With PBE, we obtain for monoclinic In2AlPAs2 (space group Cm) a polycrystalline shear modulus in the Voigt-Reuss-Hill approximation of 32.01 GPa, a Hill-averaged Young's modulus of 81.32 GPa, a Poisson's ratio (Voigt–Reuss–Hill average) of 0.270 and a calculated Vickers hardness (empirical relation) of 4.833 GPa.
Calculations on Mg at the Al position (next to 3 As and 1 P) in rhombohedral Al2PAs (space group R3m) (in-plane biaxial strain of +0.5%, (0001) orientation (pseudocubic {111}), 1-in-14 substitution) with MS2 (remark: doubtful: it includes the strain energy of another functional's geometry) yield a substitutional energy of 1.41 eV.
With PET-OMat-S (machine-learned potential), we obtain for monoclinic MgSnSSe (space group Cm) a cell volume per atom of 23.1 Å³ per atom.
With RPBE, we obtain for a (110)-oriented monoclinic Cr3Se4 surface (film 7.0 angstroms in thickness) an average DOS within approximately ±0.2 eV of the Fermi level of 0.385 states/eV per atom, a spin polarisation in the vicinity of the Fermi level of 100 % and a largest local spin magnetic moment μ_spin of 3.480 Bohr magnetons.